Formula; System; Theory; Remark; Energy change from the bare film (per pair of charges put on the faces, taking up NH3 and giving off H2O, negative if favorable) [eV]
Pca2_1 Hf0.5Zr0.5O2 (011) slab in vacuum (8 cation layers); polar axis c, Hf and Zr in alternate planes, with 1 × (O replaced by N on the positive face and H⁺ added on the negative face) per 37 Å² cell; r2SCAN on r2SCAN+rVV10 geometries; "not checked against measurements; the bare film is only metastable"; 0.511